DFT-HSE06 gives interstitial-type C defect near the boundary of non-crystalline HfO2 on non-crystalline InGaZn4O7 (1.1 Å into the amorphous InGaZn4O7 from interface 2, bonded to 3 O at charge +4, bonded to 1 In + 2 O at charge 0) (remark: one site in one model; the defect moves or rebonds away from this site) a net spin moment (charge state 0) of 0.00 μB, a length of the C atom's shortest bond, to O (charge state 0) of 1.230 Å and an intrinsic atomic orbital (IAO) charge of the C atom (charge state 0) of 0.32 e.